Computed values

HSE12 gives Nb6WRh(100) surface (space group I4/mmm) (6.8 Å thick) (remark: doubtful: it includes the strain energy of another functional's geometry) a surface energy of 2.8 J/m2. HSE06 hybrid DFT predicts that Na4CuAgCl6 (space group Cmmm) (remark: doubtful: it includes the strain energy of another functional's geometry) has an energy of mixing from Na2AgCl3 and Na2CuCl3 in the I4/mmm structure of 0.360 meV/atom. GGA-PBEsol gives the neutral Ga vacancy (V_Ga) in NbGaF6 (space group R-3) (32 atoms per supercell) (remark: doubtful) a net spin moment of the cell of 1 μB and a largest spin moment on one atom of 0.161 μB. N12 gives Ca3TaN3(001) surface (space group Cmcm) (5.1 Å thick) an electron affinity of 1.7 eV. GGA-PBEsol predicts that TiGeO4(100) surface (space group I-4m2) (7.4 Å thick) has a surface energy of 0.8 J/m2. HSE06 hybrid DFT predicts that Ir4CuAl5 (space group P4/mmm) has a density of states within about 0.2 eV of the Fermi level of 0.171 states/eV per atom. OFR2 predicts that a substitutional vanadium impurity at the Cr site in TaWCr2 (space group Fm-3m) (1/16 substitution) (remark: doubtful: it includes the strain energy of another functional's geometry) has a substitution energy of -0.1 eV. r²SCAN+D4 predicts that a substitutional Sb impurity at the S site (Sb_S) in InHS (space group P-1) (1/8 substitution) has a net spin moment of the cell of 1 μB and a largest spin moment on one atom of 0.236 μB. r²SCAN+rVV10 gives P substituting for As in Ba2Pt6GeAs (space group R-3m) (1 in 4) a substitution energy of -0.9 eV. r2SCAN meta-GGA gives tetragonal scheelite bismuth orthovanadate(101) surface (14.0 Å thick) a calculated band gap of 2.7 eV. r2SCAN meta-GGA predicts that Pd9Al2Bi (space group P4/mmm) has a lattice constant a of 3.965 Å and a lattice constant c of 11.75 Å. GGA-PBEsol predicts that a (100) film of Zn2In3 (about 11 Å thick, with Ga for the outermost In) (remark: doubtful) has a density of states within about 0.2 eV of the Fermi level of 0.469 states/eV per atom. GGA-PBEsol predicts that ordered Cd0.6Hg0.4S0.8Se0.2 (space group F222) has a calculated gap between filled and empty levels of 0.092 eV. r2SCAN meta-GGA gives the (100) surface of Rh8Cu (space group I4/mmm) (8.0 Å film) a surface energy of 2.5 J/m2. HSE06 hybrid DFT gives the neutral Tc vacancy (V_Tc) in rubidium hexachlorotechnetate(IV) (Rb2TcCl6) (space group Fm-3m) (36 atoms per supercell) a density of states within about 0.4 eV of the Fermi level of 0.495 states/eV per atom. r2SCAN meta-GGA predicts that the (100) surface of BaAgBi (space group P4/nmm) (5.0 Å film) has an ionization energy of 2.8 eV. mTASK gives CsKHgTe (space group P4_222) a calculated band gap of 3.7 eV. r2SCAN meta-GGA gives a substitutional As impurity at the P site (As_P) (site 3 of 4) in ordered In0.125Ga0.875P (space group Amm2) (1/16 substitution) a substitution energy of 0.1 eV. GGA-PBEsol predicts that a (11-20) film of LaHg2 (about 8 Å thick, with Cd for the outermost Hg) has a mean distance to the nearest neighbour of 3.031 Å, a height between the outermost atoms of 5.256 Å and a distance from a replaced site to the nearest atom of the rest of the film of 2.983 Å. GGA-PBEsol predicts that HfTa5Mo4(110) surface (space group P4/mmm) (6.8 Å thick) has a work function of 4.7 eV. optB88-vdW gives HfTaGe (space group P4/nmm) a density of states within about 0.2 eV of the Fermi level of 0.398 states/eV per atom. SCAN+rVV10 predicts that a neutral O interstitial in Ba2RuH6 (space group Fm-3m) (36-atom cell, from the pure elements) has a formation energy of -3.1 eV. SevenNet-0 (machine-learned potential) predicts that Ba4Ag2O (space group P2_1/m) has a formation energy of -0.9 eV/atom. DFT-LDA gives Pd8In (space group I4/mmm) (remark: doubtful: it includes the strain energy of another functional's geometry) a formation energy of -0.2 eV/atom.